First-principles data

We ran PBE0 on a germanium–hydrogen defect pair (Ge(Si)–Hᵢ) in β-Si₃N₄ (remark: some electrons of Ge_Si–H_i(-3) may be the host's own) and found that its (1-/3-) CTL above the VBM is 5.90 eV.